Simulation summary

compound	system	functional	bond length B-H [Å]	bond length B-Cu (to the surface) [Å]	height above the adsorbate-free surface's top heavy atom [Å]
bare Cu(111)	B atom (bonded to 3 H, and to 3 Cu of the surface) of intact adsorbed BH3, coverage 1.14 per nm²	r²SCAN+rVV10	1.24	2.11	1.6